| compound | space group | system | functional | remark | result | experimental value |
|---|---|---|---|---|---|---|
| ilmenite-type MgSnO3 | R-3 | - | DFT-LDA | - | calculated band gap 2.59 eV | MgSnO3 (phase not stated): optical gap 3.38 eV (film, direct allowed, spray-deposited from 1:1 Mg:Sn solution, annealed at 500 C, Tauc plot) |
| ordered Mg0.25Cd0.75S0.375Se0.625 | Cm, monoclinic | -2% biaxial strain parallel to (001) | MACE-MPA-0 (machine-learned potential) | - | strain energy 4.243 meV per atom; average in-plane stress (σxx + σyy)/2 (tensile > 0) -1.218 GPa | - |
| Li6NbAsO8 | P2, monoclinic | uniaxial strain ∥ [010]: +3% | RPBE | doubtful | directional harmonic mean hole mass ⟨1/mh*⟩⁻¹ 2.056 mₑ | - |
| WCrO3F2 | P21/m, monoclinic | - | PBE+U | - | total magnetic moment per atom 0.57 Bohr magnetons per atom | - |
| Ga2SbBr | Cm, monoclinic | - | PBE+D3(BJ) | - | cell length a 16.09 Å; unit-cell edge length b 4.296 Å; lattice constant c 10.28 Å; mass per unit volume 4.982 g/cm3; mean NN distance 2.613 Å; ∠(a, c) of the conventional cell 106.3 deg | - |
| AlB3N2P2 | Cm, monoclinic | - | r²SCAN | - | mean atomic volume 10.1 Å³ per atom | - |
| Ni3Cd3S4 | Pm, monoclinic | - | DFT-LDA | doubtful: it includes the strain energy of another functional's geometry | ΔHf -0.38 eV atom⁻¹ | - |
| CaH12O6Cl2 | P321 | - | DFT-LDA | doubtful: it includes the strain energy of another functional's geometry | ΔHf -1.53 eV atom⁻¹ | formation enthalpy -2609 kJ/mol (298 K) |
| SnSeTe | P-3m1, trigonal | - | GGA-PBE | - | D(E) averaged from about 0.2 eV below to about 0.2 eV above EF 0.456 states/eV per atom | - |
| ScAl3O6 | R3, rhombohedral | -0.5% biaxial strain parallel to (0001) | DFT-LDA | doubtful | directional harmonic mean hole mass ⟨1/mh*⟩⁻¹ 2.646 mₑ | - |
| ordered Ga0.5Al0.5P0.5As0.5 | P3m1, trigonal | +1% biaxial strain parallel to (0001) | HSE06@PBE | - | calculated minimum vertical band gap 1.809 eV | - |
| Zr3SiO4 | Imm2, orthorhombic | - | GGA-PBEsol | - | mass per unit volume 6.114 g/cm3; mean NN distance 2.218 Å; cell length a 2.970 Å; unit-cell edge length b 12.44 Å; lattice constant c 5.375 Å; mean first-shell distance ⟨R⟩ for the Zr site 2.225 Å | - |